Computed values

[optB86b-vdW] monoclinic Ru₂RhNi in P2/m: energy of formation = 0.1 eV per atom